DFT results

* Rb$_{2}$GdErS$_{4}$ in P-3m1, No. 164: DFT-HSE06 (remark: 4f levels left out) theoretical least direct gap 3.25 eV
* MoOF in P3m1: r2SCAN+U+rVV10 hole mass (in the ab plane) 6.4 m_e